Calculated properties

## W$_{3}$Ca$_{2}$Rb$_{2}$O$_{12}$ [P2$_{1}$2$_{1}$2$_{1}$, orthorhombic]
DFT-r2SCAN results
static dielectric constant: 6.8

## zeta-Nb$_{4}$C$_{3}$
r2SCAN+rVV10 results
volume: 12.4 A^3/atom

## Mo$_{2}$TiScC$_{4}$ [R$\bar{3}$m, rhombohedral]
DFT-r2SCAN results
computed energy gap: 0.00 eV

## cotunnite (PbCl$_{2}$) [Pnma, orthorhombic]
a fit to the RPA's screening (on r2SCAN's bands) results
inverse screening length: 1.25 Å⁻¹

## PtMg [P4/mmm, tetragonal]
linear response in PBEsol results
electron-phonon coupling constant λ: 0.12

## Zr$_{2}$N$_{2}$Se [P6$_{3}$/mmc, hexagonal]
DFT-r2SCAN results
highest hole effective mass in any crystal direction: 0.61 mₑ
separation ΔE between the top valence band and the next lower band at the hole band edge: 0.22 eV
smallest vertical gap to the next band up among states near the conduction band edge: 0.39 eV
closest approach in energy of the top valence band to the next lower band around the VBM: 0.14 eV

## NH$_{3}$F [R$\bar{3}$m, rhombohedral]
the Bethe-Salpeter equation for an X-ray absorption spectrum (on r2SCAN's bands) results
X-ray absorption cross section at the first maximum of the nitrogen K edge from the Bethe–Salpeter equation: 5.553 Mb

## TiAlKO$_{4}$ [I$\bar{4}$, tetragonal]
DFT-r2SCAN results
net magnetic moment μ: 0.00 μB/atom

## tetragonal YOCl [P4/nmm]
vdW-DF3-opt2 results
calculated density: 4.66 g/cm3
E$_{hull}$ (compound itself excluded from the hull): -111 meV atom⁻¹

## YPO$_{4}$ [I$\bar{4}$2m, tetragonal]
DFT-r2SCAN results
enthalpy of formation: -3.22 eV/atom

## GaCs$_{2}$F$_{5}$ [P4/mmm, tetragonal]
DFT-r2SCAN results
enthalpy of formation: -3.05 eV/atom

## NiLu$_{2}$CO$_{2}$ [Immm, orthorhombic]
r2SCAN+rVV10 results
volume: 13.5 A^3/atom